Simulation summary

Compound, System, Theory, Remark, φ (uncoated substrate) [eV]
unmodified copper (100), "ordered monolayer of the thiol C10H5F17S (R-SH → RS* + ½ H2, R = 1H,1H,2H,2H-perfluorodecyl), 2.63 molecules/nm², 1 per cell", optB88-vdW on rev-vdW-DF2 geometries, not checked against measurements; noisy by about 0.05 eV, 4.83